Computed values

Crystal & Symmetry & Case & Functional & Remark & Result & observed \\
\hline
V2W2CN3 & Pmm2 & - & DFT-PBEsol & - & formation energy -0.65 eV atom⁻¹ & - \\
GaIn$_2$Zn$_3$Pd$_3$Rh$_3$ & Cmm2 & - & DFT-HSE06 & - & atomic volume 14.9 Å^3/atom & - \\
SiBiTe$_3$ & R-3 & - & PET-OMat-S+D3(BJ) (machine-learned potential) & - & formation energy -0.15 eV atom⁻¹ & - \\
Mo$_5$W$_3$ & Fmmm & - & DFT-PBEsol & - & N(E) within ~0.2 eV of E$_F$ 0.573 states/eV per atom & - \\
PbSn$_3$S$_8$ & R-3 & - & rev-vdW-DF2 & doubtful: the gap is so narrow that the bands may be inverted & reciprocal of the direction-averaged inverse hole effective mass 0.199 m0 & - \\
HIrSSe & R3m & - & vdW-DF2 & - & formation energy -0.25 eV atom⁻¹ & - \\
Ga$_2$ZnMgBa & I-4m2 & - & MACE-MPA-0 (machine-learned potential) & - & C44 31.52 GPa; Poisson's ratio from the Hill-averaged bulk and shear moduli 0.247; polycrystalline P-wave velocity 3.646 km/s; aggregate shear-wave velocity V$_S$ 2.114 km/s; Debye temperature from elastic constants 240.4 K & - \\
Ni$_2$CuPt$_6$Co$_3$ & C2/m & - & EAM (force field) & - & atomic volume 12.8 Å^3/atom & - \\
LaWN3 & Cmcm & - & DFT-PBEsol & - & VRH shear modulus G 59.06 GPa; Young's modulus E in the Hill approximation 155.1 GPa; highest zone-center phonon frequency of the computed cell 939.5 cm-1; Poisson's ratio from the Hill-averaged bulk and shear moduli 0.313; polycrystalline P-wave velocity 5.171 km/s; aggregate shear-wave velocity V$_S$ 2.699 km/s & - \\
Nb$_2$YKCs$_2$O$_8$ & P3m1 & - & DFT-PBEsol & doubtful & reciprocal of the direction-averaged inverse hole effective mass 3.328 m0 & - \\
CuGePO & R3m & - & r²SCAN+SOC & - & reciprocal of the direction-averaged inverse hole effective mass 0.511 m0 & - \\
PtMnCl$_6$ & R-3 & - & DFT-PBEsol & doubtful: two programs disagree under PBEsol & largest on-site spin moment 4.106 μ_B & - \\
cubic BiCaAu & - & - & DFT-PBEsol & - & N(E) within ~0.2 eV of E$_F$ 0.123 states/eV per atom & - \\
Cd$_5$Se$_3$Te$_2$ & Imm2 & - & DFT-PBEsol & without LO-TO splitting & maximum zone-center phonon frequency (no LO-TO splitting) 190 cm-1 & - \\
Rh$_2$HfSc$_2$ & P-3m1 & - & PBEsol+SOC & - & N(E) within ~0.2 eV of E$_F$ 0.692 states/eV per atom & - \\
ferroelectric NbLiO$_3$ & - & +1.2% uniaxial strain along [0001] & DD-r²SCANH & - & calculated lowest direct band-gap energy E$_{dir}$ 5.793 eV & unstrained NbLiO3 (R3c): smallest direct gap = 4.3 eV (single crystal, 298 K, direct transition) \\
Zn$_2$Cd$_4$STe$_5$ & P3m1 & - & DFT (LDA) & - & formation energy -0.38 eV atom⁻¹ & - \\
Ga$_5$PN$_3$Sb & R3m & - & DFT-r2SCAN & - & atomic volume 16.4 Å^3/atom & - \\
InBaO$_3$ & Pm-3m & - & DFT-PBEsol & - & N(E) within ~0.4 eV of E$_F$ 0.886 states/eV per atom & - \\
Al$_2$Mo & Cmmm & on the lattice of TaAl2 & DFT-r2SCAN & - & lowest zone-center optical phonon frequency (negative if imaginary) 135.9 cm-1 & - \\
GaRbH$_4$ & F-43m & - & DFT (LDA) & - & atomic volume 15.5 Å^3/atom & - \\
CoFBr & P2$_1$/m & - & r²SCAN+rVV10 & - & atomic volume 18.5 Å^3/atom & - \\
Zr$_4$Si$_3$Ge$_5$ & Cm & - & BEEF-vdW & - & N(E) within ~0.4 eV of E$_F$ 0.318 states/eV per atom; mixing enthalpy with respect to Cmcm ZrSi$_2$ and Cmcm ZrGe$_2$ 22.83 meV/atom & - \\
TaBiCaBaO$_6$ & R3 & - & DFT-r2SCAN & - & ρ$_{calc}$ 7.320 g/cm3; average nearest-neighbor distance 2.122 Å; a 5.983 Å; c 14.56 Å; mean Ta-site bond distance (CN = 6) 2.008 Å & - \\